Calculated properties

## GeSi2C2Sn [P3m1]
PET-OMAD-S (machine-learned potential) results
remark: without LO-TO splitting
highest phonon wavenumber at q = 0 (without LO–TO splitting): 777 cm⁻¹

## CdHgSSe [R3m, rhombohedral]
PBE results
remark: without LO-TO splitting
highest phonon wavenumber at q = 0 (without LO–TO splitting): 243 cm⁻¹

## La2Au2GeSn [P3m1, trigonal]
PET-MAD-S 1.6 (machine-learned potential) results
remark: without LO-TO splitting
highest phonon wavenumber at q = 0 (without LO–TO splitting): 178 cm⁻¹

## MgNi4S6 [R-3, rhombohedral]
MACE-MPA-0 (machine-learned potential) results
remark: without LO-TO splitting
highest phonon wavenumber at q = 0 (without LO–TO splitting): 348 cm⁻¹

## Cd2BiCl [R-3m, rhombohedral]
PET-OMAD-S (machine-learned potential) results
remark: without LO-TO splitting
highest phonon wavenumber at q = 0 (without LO–TO splitting): 104 cm⁻¹

## RhNi4 [R-3m, rhombohedral]
PET-OMat-S (machine-learned potential) results
remark: without LO-TO splitting
highest phonon wavenumber at q = 0 (without LO–TO splitting): 285 cm⁻¹

## Rb2PdF6 [Fm-3m], -3% biaxial strain in the (001) plane
PBEsol results
remark: without LO-TO splitting
highest phonon wavenumber at q = 0 (without LO–TO splitting): 595 cm⁻¹

## Pt2PdNiSi4 [Pm, monoclinic]
MACE-MPA-0 (machine-learned potential) results
remark: without LO-TO splitting
highest phonon wavenumber at q = 0 (without LO–TO splitting): 390 cm⁻¹